First-principles data

1T-PdSe₂, 2D sheet, 1 layer thick by HSEsol → computed smallest valence-to-conduction band gap at the same k-point 1.577 eV
SrPbSe₂(112̄0) slab (R3̄m), d_slab = 4.4 Å by HSE → computed smallest valence-to-conduction band gap at the same k-point 3.060 eV
La₂Zr₂O₅Te₂(101) slab (I4/mmm), d_slab = 8.1 Å by HISS → computed smallest valence-to-conduction band gap at the same k-point 1.904 eV
α-LiAlSi₂O₆(001) slab, d_slab = 7.4 Å by HISS → computed smallest valence-to-conduction band gap at the same k-point 5.907 eV
MgCd₂S₃ (P3̄m1) by mTASK → computed smallest valence-to-conduction band gap at the same k-point 2.852 eV
SrZnOTe(112̄0) slab (P6₃mc), d_slab = 4.2 Å by HSE → computed smallest valence-to-conduction band gap at the same k-point 3.590 eV
Pt₂Se₃Te (C2/m), 2D sheet, thickness of 2 layers by r²SCAN → computed smallest valence-to-conduction band gap at the same k-point 0.635 eV
MgBe₂P₂(101̄1) slab (P3̄m1), d_slab = 14.0 Å by GW (G₀W₀@PBEsol) → computed smallest valence-to-conduction band gap at the same k-point 2.507 eV
YSeO₃F(010) slab (P2₁/m), d_slab = 3.5 Å by HSE → computed smallest valence-to-conduction band gap at the same k-point 5.599 eV
Sr₂ZnPAs(100) slab (Cmc2₁), d_slab = 8.4 Å by HSE → computed smallest valence-to-conduction band gap at the same k-point 1.186 eV
LaAsP (P2₁/c) by HSE → computed smallest valence-to-conduction band gap at the same k-point 1.306 eV
Cd₅HgTe₆ (C2) by r²SCAN+D3(BJ) → computed smallest valence-to-conduction band gap at the same k-point 0.854 eV
AgAlO2 (I-42d), (110) surface, 5.2 Å film by GGA-PBEsol → computed smallest valence-to-conduction band gap at the same k-point 1.532 eV
NaBTiO₄(100) slab (I4̄), d_slab = 4.9 Å by HSE → computed smallest valence-to-conduction band gap at the same k-point 5.696 eV
Al₅P₂As₂Sb(112̄0) slab (R3m), d_slab = 8.0 Å by revTPSS → computed smallest valence-to-conduction band gap at the same k-point 1.250 eV
Ag3PTe4 (Pmn21), (100) surface, 17.3 Å film by LDA → computed smallest valence-to-conduction band gap at the same k-point 0.536 eV
Pb4SnTe5 (Immm), (100) surface, 4.5 Å film by HSE → computed smallest valence-to-conduction band gap at the same k-point 1.582 eV [lab value: Pb0.8Sn0.2Te (alloy, Fm-3m): band gap = 0.21 eV (300 K, p-type, near-surface region, from extrapolation of capacitance curve, electrolyte capacitance-voltage)]
Cd3ZnS3Se (Cm), (010) surface, 6.1 Å film by HLE16 → computed smallest valence-to-conduction band gap at the same k-point 3.100 eV
YAgS₂, (001) slab, ca. 12 Å thick, in the ordered crystal's own setting by LDA → computed smallest valence-to-conduction band gap at the same k-point 1.727 eV
YBr₃ (R3̄), 2D sheet, thickness of 2 layers by HISS → computed smallest valence-to-conduction band gap at the same k-point 5.871 eV, direction-averaged hole mass mh (harmonic mean) 3.761 m_0
GaAl₄P₂Sb₃ (Cm) by r²SCAN+rVV10 → computed smallest valence-to-conduction band gap at the same k-point 1.277 eV
CaHgO₂(112̄0) slab (R3̄m), d_slab = 3.6 Å by HSE12 → computed smallest valence-to-conduction band gap at the same k-point 4.992 eV
BaAgBi(100) slab (P4/nmm), d_slab = 5.0 Å by r²SCAN → computed smallest valence-to-conduction band gap at the same k-point 0.225 eV
KRhSe2 (P-3m1), (10-10) surface, 9.9 Å film by optB88-vdW → computed smallest valence-to-conduction band gap at the same k-point 0.290 eV
BeP₂(001) slab (P2₁/c), d_slab = 10.3 Å by LDA → computed smallest valence-to-conduction band gap at the same k-point 0.461 eV
K₂BeO₂(010) slab (P2₁/c), d_slab = 11.5 Å by HSEsol → computed smallest valence-to-conduction band gap at the same k-point 3.346 eV
CsBi₂F₇, (100) slab, film thickness ~7 Å, plane indexed on the ordered lattice, Cl replacing the outermost F atoms by HSE → computed smallest valence-to-conduction band gap at the same k-point 4.716 eV
Al₄PAs₃(112̄0) slab (P3m1), d_slab = 7.9 Å by WC → computed smallest valence-to-conduction band gap at the same k-point 1.742 eV
Sr5SnSe6 (C2/m), (010) surface, 13.1 Å film by HSE → computed smallest valence-to-conduction band gap at the same k-point 2.607 eV
Ba₂Se₃(001) slab (P1̄), d_slab = 13.0 Å by HSE → computed smallest valence-to-conduction band gap at the same k-point 2.818 eV
AlSiP₃(001) slab (Pnma), d_slab = 6.1 Å by r²SCAN → computed smallest valence-to-conduction band gap at the same k-point 1.696 eV
LaBr₃, (0001) slab, ~11 Å thick by HSE → computed smallest valence-to-conduction band gap at the same k-point 4.586 eV